{"formula": "cubic ScAu₂Ga(110)", "sg": "Fm3̄m", "xc": "r²SCAN+rVV10", "surface formation energy [J m-2]": 1.33}
{"formula": "rhombohedral CsPaO₃(0001)", "sg": "R3̄", "xc": "r²SCAN+rVV10", "surface formation energy [J m-2]": 0.24}
{"formula": "trigonal RuVN(0001)", "sg": "P3m1", "xc": "r²SCAN+rVV10", "surface formation energy [J m-2]": 2.42}
{"formula": "cubic BaCu₂(111)", "sg": "Fd3̄m", "xc": "GGA-PBE", "remark": "perhaps lowered by a distortion", "surface formation energy [J m-2]": 0.21}
{"formula": "PtIrCl8", "sg": "C222", "case": "(001) surface, another cut", "xc": "r²SCAN+rVV10", "surface formation energy [J m-2]": 0.40}
{"formula": "monoclinic Li₃TcO₅(001)", "sg": "C2/m", "xc": "r²SCAN+rVV10", "surface formation energy [J m-2]": 0.24}
{"formula": "tetragonal CsRu₂Se₂(001)", "sg": "I4/mmm", "xc": "GGA-PBE", "surface formation energy [J m-2]": 0.21}
{"formula": "HgSnCl6", "sg": "P312", "case": "(0001) surface, another cut", "xc": "r²SCAN+rVV10", "remark": "may be polar", "surface formation energy [J m-2]": 0.72}
{"formula": "Nd3AlTi3O12", "sg": "P1", "case": "(001) surface", "xc": "r²SCAN", "surface formation energy [J m-2]": 1.17}
{"formula": "MnP-type PdGe", "sg": "Pnma", "case": "(011) surface", "xc": "r²SCAN+rVV10", "surface formation energy [J m-2]": 1.26}
{"formula": "ZrSnS3", "sg": "Pnma", "case": "(100) surface", "xc": "r²SCAN+rVV10", "surface formation energy [J m-2]": 0.33}
{"formula": "trigonal Ca₂Co₄Al₉Si₅(0001)", "sg": "P3̄m1", "case": "another termination, nonmagnetic calculation", "xc": "r²SCAN", "surface formation energy [J m-2]": 1.33}
{"formula": "tetragonal RbAu₄Sn₅(101)", "sg": "I4̄", "xc": "r²SCAN", "surface formation energy [J m-2]": 0.42}
{"formula": "LaPd2Tl", "sg": "Fm-3m", "case": "(111) surface", "xc": "r²SCAN", "remark": "perhaps lowered by a distortion", "surface formation energy [J m-2]": 0.89}
{"formula": "tetragonal Pt₅AuSn₂(001)", "sg": "I4mm", "xc": "r²SCAN", "surface formation energy [J m-2]": 1.15}
{"formula": "tetragonal Cs₂Zr₁₁NbTe₈(001)", "sg": "P4mm", "xc": "r²SCAN", "surface formation energy [J m-2]": 0.22}